Calculated properties

bare TiN (100) substrate, C atom (in C2H5Zn; bonded to 2 H, C and Zn) of the adsorbed product of the step ZnEt2 → ZnEt* + Et*, adsorbed at a surface density of 0.86 × 10¹⁴ per cm² by RPBE ΔSCF on r2SCAN+rVV10 geometries (remark: not checked against measurements; the product may have lower forms) → core-level C 1s binding-energy shift (relative to C bonded to 2 H, C and Zn in gaseous ZnEt2, after adding the adsorbate-free surface's work function) -2.89 eV
Ru(0001) surface with a monolayer of hydrogen adsorbed at fcc hollow sites, C atom (in C8H23N2Si; bonded to 3 H and C; 3.9 Å above the adsorbate-free surface's top heavy atom; one of 2 alike) of reacted SiH2(NEt2)2 (turned into C8H23N2Si (with H from the slab, on Ru)), adsorbed at a surface density of 0.63 × 10¹⁴ per cm² by r2SCAN ΔSCF on r2SCAN+rVV10 geometries (remark: not checked against measurements; other products may be lower; the hole is probably overscreened in this small cell) → core-level C 1s binding-energy shift (relative to C bonded to 3 H and C in gaseous SiH2(NEt2)2, after adding the adsorbate-free surface's work function) -0.30 eV, final-state (screening) part of the C 1s shift (relative to C bonded to 3 H and C in gaseous SiH2(NEt2)2, after adding the adsorbate-free surface's work function) -1.52 eV